DFT results

## ordered Ag3In0.25Al0.75 (P4/mmm), neutral missing Ag atom (VAg) (site 1 of 5), 32-atom cell, from the pure elements
TM results
remark: doubtful: it includes the strain energy of another functional's geometry
formation enthalpy: 0.95 eV

## Hf3Ti2Pt3 (P6_3/mcm), neutral missing Hf atom (VHf), 32-atom cell, from the pure elements
PET-MAD-S 1.6 (machine-learned potential) results
formation enthalpy: 3.55 eV

## In2Al2AsSb3 (P1), neutral As-on-Sb antisite (next to 3 Al and 1 In), 32-atom cell, from the pure elements
DFT-PBEsol results
formation enthalpy: -0.41 eV

## Rh4CuZn3 (I4/mmm), neutral missing Zn atom (VZn) (site 2 of 2), 32-atom cell, from the pure elements
PET-OMAD-S (machine-learned potential) results
formation enthalpy: 2.76 eV

## Ga2Al2N3As (Cm), neutral antisite As on the Ga sublattice (AsGa) (site 3 of 4), 32-atom cell, from the pure elements
vdW-DF2 results
remark: doubtful: it includes the strain energy of another functional's geometry
formation enthalpy: 2.46 eV

## Pd4Ag2Cu3 (C2/m), neutral interstitial H atom (H_i), 36-atom cell, from the pure elements
r2SCAN+SOC results
remark: doubtful: it includes the strain energy of another functional's geometry
formation enthalpy: -0.13 eV

## Li2HfTeO6 (R3), neutral missing Hf atom (VHf), 70-atom cell, from the pure elements
DFT-r2SCAN results
formation enthalpy: 17.94 eV

## Mg4CuGa (C2/c), neutral Mg self-interstitial (Mg_i), 24-atom cell, from the pure elements
DFT-PBEsol results
formation enthalpy: 0.98 eV

## MnFeAl12 (Amm2), neutral interstitial H atom (H_i), 28-atom cell, from the pure elements
DFT-r2SCAN results
formation enthalpy: 0.39 eV

## ScPdSn (P-62c), neutral missing Sn atom (VSn), 36-atom cell, from the pure elements
DFT-r2SCAN results
formation enthalpy: 2.45 eV

## Cd2Zn2S3Se (Amm2), neutral missing Se atom (VSe), 32-atom cell, from the pure elements
SevenNet-0 (machine-learned potential) results
formation enthalpy: 2.47 eV

## Cd2HgSe2Te (Cm), neutral missing Te atom (VTe), 36-atom cell, from the pure elements
DFT (LDA) results
remark: doubtful: it includes the strain energy of another functional's geometry
formation enthalpy: 2.32 eV

## Ge2Si3C5 (Imm2), neutral Si vacancy (site 1 of 3), 50-atom cell, from the pure elements
DFT-HSE06 results
remark: doubtful: it includes the strain energy of another functional's geometry
formation enthalpy: 7.23 eV

## BaIr2B2 (I4/mmm), neutral missing Ba atom (VBa), 25-atom cell, from the pure elements
r2SCAN+rVV10 results
remark: doubtful: it includes the strain energy of another functional's geometry
formation enthalpy: 3.32 eV

## La2RhPtZn4 (Amm2), neutral missing La atom (VLa) (17-fold site), 32-atom cell, from the pure elements
DFT-PBEsol results
remark: doubtful: it relaxed to a cell whose proportions differ from the given one's by over 8%
formation enthalpy: 3.42 eV

## AuAg2GeSe4 (I-4), neutral antisite Ag on the Ge sublattice (AgGe), 32-atom cell, from the pure elements
DFT-PBEsol results
formation enthalpy: 1.60 eV